Calculated properties

Compound & Space group & Method & Result \\
\hline
HfTi$_{5}$In$_{6}$ & Immm, no. 71 & r2SCAN meta-GGA & shortest Ti–Ti distance 2.97 Å; shortest In–In distance 2.98 Å; nearest-neighbour Hf–Ti distance 3.02 Å \\
Li7Cu6O12 & P-1 & r2SCAN meta-GGA & nearest-neighbour Cu–O distance 1.80 Å; nearest-neighbour Li–O distance 1.88 Å \\
Sr$_{2}$TmMoO$_{6}$ & C2/m, no. 12 & r²SCAN+U & nearest-neighbour Mo–O distance 1.91 Å; nearest-neighbour Tm–O distance 2.18 Å; nearest-neighbour Sr–O distance 2.54 Å \\
C$_{8}$H$_{4}$ClNO$_{2}$ & Pna2$_{1}$, no. 33 & r²SCAN+rVV10 & nearest-neighbour H–N distance 1.03 Å; nearest-neighbour C–H distance 1.08 Å; nearest-neighbour C–O distance 1.21 Å; shortest C–C distance 1.38 Å; nearest-neighbour C–Cl distance 1.74 Å \\
Y3RuIn2 & Cmmm & r2SCAN meta-GGA & nearest-neighbour Y–Ru distance 2.98 Å; nearest-neighbour Y–In distance 3.09 Å \\
Nb2SiTe4 & P-1 & r²SCAN+rVV10 & nearest-neighbour Si–Te distance 2.71 Å; nearest-neighbour Nb–Si distance 2.76 Å \\
CaLaRh$_{2}$ & Fm$\bar{3}$m, no. 225 & r2SCAN meta-GGA & nearest-neighbour Ca–Rh distance 3.02 Å; nearest-neighbour La–Rh distance 3.02 Å \\
Zr$_{6}$ZnSn$_{2}$ & P$\bar{6}$2m, no. 189 & r2SCAN meta-GGA & nearest-neighbour Zr–Zn distance 2.71 Å; nearest-neighbour Zr–Sn distance 2.98 Å \\